Simulation summary

Q: What does rev-vdW-DF2 give for solid Pb(C9H10NS2)2 (C9H10NS2 has SMILES CN(Cc1ccccc1)C(=S)[S-]) (molecular crystal, space group P2/c, 2 formula units per primitive cell)?
A: The mean Pb-S bond length is 2.833 Å, the shortest intermolecular H-H contact is 2.08 Å, the shortest intermolecular C-H contact is 2.72 Å, the shortest intermolecular C-C contact is 3.29 Å and the shortest intermolecular Pb-S contact is 3.71 Å.